Calculated properties

CdScBi [P4/nmm, no. 129] by MACE-MPA-0 (machine-learned potential) => mean atomic volume 26.3 A^3/atom
RuZnSn4 [I4/mcm, no. 140], silver at the ruthenium position, sublattice concentration 1/4 by HSE => average DOS within approximately ±0.4 eV of the Fermi level 0.353 states/eV per atom
La2Ir4ZnGe3 [P-4m2], neutral H interstitial, 30-atom cell by GGA-PBEsol (remark: doubtful: this method may have relaxed the cell to another structure than the given one) => average DOS within approximately ±0.4 eV of the Fermi level 0.503 states/eV per atom
Co2Cu5 [C2/m] by GGA-PBEsol => min. optical phonon freq. at Γ (imag. as negative) 117.9 1/cm
SrLaNiO4 [I4mm], Co substituting for Ni, 1 in 5 by r²SCAN (remark: doubtful: the average over energy may be far from the value at the Fermi level itself, and can even change the other way) => average DOS within approximately ±0.4 eV of the Fermi level 0.186 states/eV per atom, electron spin polarization in an energy window around E_F 41.73 %
Mn3Sn [P63/mmc], (10-10) surface, 4.6 Å film by GGA-PBEsol (remark: doubtful) => average DOS within approximately ±0.2 eV of the Fermi level 0.842 states/eV per atom, electron spin polarization in an energy window around E_F -45.64 %, highest spin magnetic moment among all atomic sites 2.725 Bohr magnetons
ordered Ga0.8Al0.2P0.6As0.4 [Cm, no. 8], neutral vacancy on the gallium sublattice (site 4 of 4), supercell size: 30 atoms by LDA => calculated width of the largest electronic gap close to E_F 1.151 eV, calculated energy separation between the highest filled and lowest empty states 0.000 eV
HfZrTiNi4As2P2 [Pm] by GGA-PBEsol => calculated band-gap energy 0.00 eV
CoPdNi2 [P3m1], (11-20) surface, 3.9 Å film by HSE (remark: doubtful: the run may have ended in a false, metastable or unconverged electronic or spin state) => work function φ 4.41 eV
InGa5P3Sb3 [P1, no. 1], neutral antimony-on-gallium antisite defect (site 5 of 5), 24-atom simulation cell, with respect to the elemental phases by r²SCAN => energy of formation 2.11 eV
CaAuCuGe2(100) surface [I-4m2, no. 119], 10.6 Å thick film by HSE => work function φ 4.15 eV
Ta3B2 [P4/mbm], Zn substituting for Ta (6-fold site), 1 in 18 by r²SCAN+rVV10 => average DOS within approximately ±0.4 eV of the Fermi level 0.306 states/eV per atom